Calculated properties

Ru3P4 [#62]
functional: r2SCAN+rVV10
volume per atom: 14.5 Å^3/atom

Y6Co13Cu5 [#164]
functional: r²SCAN
D_calc: 7.54 g/cm3
signed distance to the hull of all other phases (positive above): 29 meV/atom
energy of cohesion: 4.53 eV atom⁻¹
D(E_F): 0.45 per eV per atom

La2Pd2S5 [#12]
functional: r2SCAN+rVV10
volume per atom: 22.3 Å^3/atom

FeCo2 [#139]
functional: r²SCAN
volume per atom: 11.2 Å^3/atom

Si4Se9 [#4]
functional: r2SCAN+rVV10
D_calc: 3.76 g/cm3
energy of cohesion: 3.77 eV atom⁻¹

Nb2V5BeSiB4(103) slab [#124]
functional: r²SCAN
E_vac − E_F: 4.30 eV

ZrNbN2 [R-3m]
functional: r²SCAN
D_calc: 7.75 g/cm3
signed distance to the hull of all other phases (positive above): 109 meV/atom
energy of cohesion: 6.96 eV atom⁻¹
D(E_F): 0.35 per eV per atom

FeSn2Ge [#63]
functional: r²SCAN
heat of formation: 0.32 eV atom⁻¹

Ti2BS [#194]
functional: PBEsol
magnetic moment per atom: 0.00 Bohr magnetons per atom

Fe2Al9(102) slab [#14]
functional: r²SCAN
surface energy: 1.39 J m⁻²

ZrTa2O6 [P21/c]
functional: HSE06
HSE06 Young's modulus: 242 GPa
HSE06 shear modulus G: 92 GPa
B_0: 218 GPa

CoGeNS2 [#123]
functional: r2SCAN+rVV10
volume per atom: 20.7 Å^3/atom